Computed values

Q: What does PBEsol give for InSSc$_2$ (space group R$\bar{3}$m)?
A: The enthalpy of formation is -1.26 eV atom⁻¹.

Task: estimate the HSE06 result for Ca$_2$In$_4$LaSi$_4$Y (space group C2/m).
Answer: enthalpy of formation -0.36 eV atom⁻¹

Task: estimate the mBEEF result for La$_2$MgMoO$_6$ (space group R$\bar{3}$) (remark: doubtful: it includes the strain energy of another functional's geometry).
Answer: enthalpy of formation -3.11 eV atom⁻¹

Q: What does PBEsol give for At$_2$Zn (space group I$\bar{4}$2d)?
A: The enthalpy of formation is -0.56 eV atom⁻¹.

Q: What does PET-OMat-S (machine-learned potential) give for Co3Mn2Al2Ni (space group P-4m2)?
A: The enthalpy of formation is -0.39 eV atom⁻¹.

Task: estimate the PET-OMat-S (machine-learned potential) result for NiSn$_3$Sr (space group I4mm).
Answer: enthalpy of formation -0.44 eV atom⁻¹

Task: estimate the r2SCAN result for Br$_2$ISc (space group P6$_3$/mmc).
Answer: enthalpy of formation -1.41 eV atom⁻¹

Task: estimate the PET-OMat-S (machine-learned potential) result for Co$_3$MoPt$_4$ (space group I4/mmm).
Answer: enthalpy of formation -0.14 eV atom⁻¹

Q: What does BEEF-vdW give for HfMo$_2$O$_{10}$Ti (space group P$\bar{1}$) (remark: doubtful: it includes the strain energy of another functional's geometry)?
A: The enthalpy of formation is -2.54 eV atom⁻¹.

Q: What does BLYP give for SbVZr$_2$ (space group P4/mmm) (remark: doubtful: it includes the strain energy of another functional's geometry)?
A: The enthalpy of formation is -0.13 eV atom⁻¹.

Q: What does PBEsol give for BaScSr$_4$ (space group Amm2)?
A: The enthalpy of formation is 0.21 eV atom⁻¹.

Task: estimate the AM05 result for Al$_2$CaTe$_4$ (space group I422) (remark: doubtful: it includes the strain energy of another functional's geometry).
Answer: enthalpy of formation -0.72 eV atom⁻¹

Task: estimate the r2SCAN result for Co$_2$IrRhZr$_4$ (space group Amm2).
Answer: enthalpy of formation -0.56 eV atom⁻¹

Q: What does r2SCAN give for AlAu$_2$GaSSe$_3$ (space group P1)?
A: The enthalpy of formation is -0.57 eV atom⁻¹.

Q: What does PBEsol give for Al$_5$CuIrNb (space group P3m1)?
A: The enthalpy of formation is -0.35 eV atom⁻¹.

Task: estimate the r2SCAN+rVV10 result for Ti2Se3 (space group R-3m).
Answer: enthalpy of formation -1.23 eV atom⁻¹

Task: estimate the HSE06 result for CaLi$_4$P$_2$ (space group R$\bar{3}$m).
Answer: enthalpy of formation -0.92 eV atom⁻¹

Task: estimate the PET-OMat-S (machine-learned potential) result for CrCu$_6$Mn (space group P4/mmm) (remark: not the ground state).
Answer: enthalpy of formation 0.16 eV atom⁻¹

Q: What does r2SCAN give for Zr2CoPtCu2In2 (space group P-4m2)?
A: The enthalpy of formation is -0.47 eV atom⁻¹.

Q: What does r2SCAN give for CoIrLaSi$_2$ (space group I$\bar{4}$m2)?
A: The enthalpy of formation is -0.91 eV atom⁻¹.

Q: What does OFR2 give for Ge$_2$Ni$_3$Ta (space group P6$_3$/mmc) (remark: doubtful: it includes the strain energy of another functional's geometry)?
A: The enthalpy of formation is -0.31 eV atom⁻¹.

Q: What does PET-OMat-S (machine-learned potential) give for Ca2LaAuTe4 (space group P2/m)?
A: The enthalpy of formation is -1.20 eV atom⁻¹.

Q: What does r2SCAN give for ZrWSe2Te2 (space group P-3m1) (remark: doubtful: it includes the strain energy of another functional's geometry)?
A: The enthalpy of formation is -0.55 eV atom⁻¹.

Task: estimate the r2SCAN result for Ag$_2$BaSe$_2$SiTe$_2$ (space group Fmm2).
Answer: enthalpy of formation -0.77 eV atom⁻¹